RPBE on rescaled r2SCAN geometries run on ZrSi2 (Cmcm), diffusion of interstitial S, resting state: S_Si + kicked-out Si (remark: not checked against measurements) finished: classical migration barrier in the [100] direction (no zero-point correction) = 0.99 eV, migration energy E_m along [100] including r2SCAN ZPE = 0.98 eV